{"compound": "Ga2ZnP4", "space_group": "P2_1", "method": "r²SCAN", "ρ_calc [g/cm³]": 3.87, "energy relative to competing phases [meV/atom]": 43, "cohesive energy E_c [eV per atom]": 3.36}
{"compound": "Ge2(SH)2S3", "space_group": "Fdd2", "method": "r2SCAN+rVV10", "net magnetization [μ_B/atom]": 0.00}